Simulation summary

With HSE06 hybrid DFT, we obtain for Ca on La's site next to a vacancy of Al in rhombohedral LaAlO3 [R-3c] (remark: a level of Ca_La–v_Al may be missing) a metastable transition level above valence band (-1/-2) of 1.47 eV, a metastable transition level below conduction band (-1/-2) of 3.99 eV, a metastable transition level above valence band (-2/-3) of 1.61 eV, a metastable transition level below conduction band (-2/-3) of 3.85 eV, a metastable transition level above valence band (-3/-4) of 1.16 eV and a metastable transition level below conduction band (-3/-4) of 4.30 eV.